Calculated properties

With GGA-PBEsol, we obtain for BaCa2S3 (P-3m1) an enthalpy of formation of -2.1 eV per atom.
Calculations on a neutral Hf vacancy (site 3 of 3) in ordered Hf0.75Zr0.25Se2 (P2/m, no. 10) (24-atom supercell, referenced to the pure elements) with PBE+D3(BJ) yield a defect formation energy of 7.0 eV.
With LDA, we obtain for the BiLi2NbO6(11-20) surface (R-3, no. 148) (7.7 Å slab) a surface formation energy of 1.3 J/m².
Calculations on AlIn2Sb3 (P3m1, no. 156) with PET-OMAD-S (machine-learned potential) yield an enthalpy of formation of -0.1 eV per atom.
With WC, we obtain for BiLiO6Ti2 (Pm, no. 6) a calculated largest spacing between adjacent energy levels near the Fermi level of 2.648 eV and a calculated energy of the lowest unoccupied state relative to the highest occupied state of 2.648 eV.
Calculations on ordered In0.5Al0.5Sb (Pmn2_1, no. 31) with GGA-PBEsol yield a Γ-point frequency of the computational cell's topmost phonon branch of 304.4 1/cm.
With rev-vdW-DF2, we obtain for a Cu atom occupying a Fe lattice site in CdI2-type iron(II) iodide (1 in every 8 substituted) a D(E) averaged from about 0.4 eV below to about 0.4 eV above EF of 1.037 states/eV per atom, a spin polarisation near the Fermi level of -11.86 %, a total spin moment ms of the cell of 3.308 μB and a highest spin moment of any atom of 3.379 μB.
Calculations on a Ru atom occupying a Fe lattice site in B2 FeTi (1 in every 16 substituted) with GGA-PBEsol yield an a of 2.922 Å, an average of the 8 shortest interatomic distances from the doping site of 2.564 Å and a volumetric strain based on volume per atom of 1.013 %.
With rev-vdW-DF2, we obtain for a free-standing 2D crystal of 2H-tungsten ditelluride (1L) an E_vac − E_CBM of 3.8 eV.
Calculations on the ordered Sc0.8Al0.2N(110) surface (C2/m, no. 12) (8.8 Å slab) with SCAN yield an E_vac − E_CBM of 2.3 eV.
With GGA-PBE, we obtain for InP3O9 (Cc) an average electron effective mass of 0.62 m_e.
With GGA-PBEsol, we obtain for the chromium tantalate(110) surface (I4_1md, no. 109) (7.0 Å slab) a surface formation energy of 1.4 J/m².